Calculated properties

Calculations on Ga2In2ScN5 (Imm2) with PBEsol yield a transverse speed of sound in a polycrystal of 3.197 km/s and an elastic Debye temperature of 447.9 K. With PBEsol, we obtain for Ag3NiPt2 (C2/m) (constrained to the Pt2NiCu3 lattice) a theoretical band gap of 0.00 eV.